Calculated properties

Q: What does r²SCANh give for SmTe₂Tl [R3̄m, No. 166]?
A: The static dielectric constant is 21.

Q: What does r2SCAN give for AgAl₃As₂Te₂ [Cm, No. 8]?
A: The static dielectric constant is 11.

Task: estimate the r²SCAN+U, with PBEsol+U's ε∞ result for Mn₅O₁₃Sr₅ [P4/m, No. 83].
Answer: static dielectric constant 23

Task: estimate the B3LYP result for AgAlTe2 [I-42d].
Answer: static dielectric constant 10

Q: What does r²SCANh give for BiNa₇O₆ [R3, No. 146]?
A: The static dielectric constant is 8.

Task: estimate the r²SCAN+rVV10 result for CsSbS2 [P21/c].
Answer: static dielectric constant 17

Q: What does r²SCAN+U+rVV10, with HSE06's ε∞ give for Mg₂NiO₆W [R3, No. 146]?
A: The static dielectric constant is 16.

Q: What does HSEsol give for ordered Cd₀.₂Zn₀.₈Se [I4̄m2, No. 119]?
A: The static dielectric constant is 9.

Task: estimate the r2SCAN result for ordered Mg₀.₇₅Zn₀.₂₅Te [I4̄2m, No. 121].
Answer: static dielectric constant 8

Task: estimate the r²SCAN+rVV10 result for InS₃Sm [Pnma, No. 62].
Answer: static dielectric constant 24

Task: estimate the r²SCAN+U, with HSE06's ε∞ result for Li2FeInO4 [I-4m2].
Answer: static dielectric constant 29

Task: estimate the PBE0 result for ordered Sr₀.₈Ca₀.₂O [R3̄m, No. 166].
Answer: static dielectric constant 17

Q: What does PBE0 give for MgO₅Te₂ [Pbcn, No. 60]?
A: The static dielectric constant is 14.
When it is measured, the static permittivity is 10.5 (ceramic, at 5.3 GHz).

Task: estimate the HSE06 result for orthorhombic Ba₂In₂O₅.
Answer: static dielectric constant 15

Q: What does HSE06 give for wolframite-type ScTaO4 [P2/c]?
A: The static dielectric constant is 21.

Q: What does r²SCAN+U, with HSE06's ε∞ give for La₃MoO₆ [R3̄, No. 148]?
A: The static dielectric constant is 15.

Task: estimate the r²SCANh result for cubic Lu₂O₃.
Answer: static dielectric constant 12
Experimentally, it has a static permittivity of 12.9 (293 K, at 0.5 to 1.5 MHz).

Task: estimate the HSE06 result for Cd₂O₄Si [Pnma, No. 62].
Answer: static dielectric constant 9

Task: estimate the HSEsol result for HgMg₂Se₃ [Cc, No. 9].
Answer: static dielectric constant 9

Q: What does r²SCANh give for Ba₂CdO₆Te [R3̄, No. 148]?
A: The static dielectric constant is 17.

Task: estimate the HSE06 result for orthorhombic InO₄V.
Answer: static dielectric constant 9

Q: What does r²SCAN, with HSE06's ε∞ give for alpha-Gd₂O₇Si₂?
A: The static dielectric constant is 13.

Q: What does r²SCAN+U, with HSE06's ε∞ give for Cr₄La₃O₁₂Sm [Pm, No. 6]?
A: The static dielectric constant is 20.

Task: estimate the r²SCANh result for Na2Ti6O13 [C2/m].
Answer: static dielectric constant 35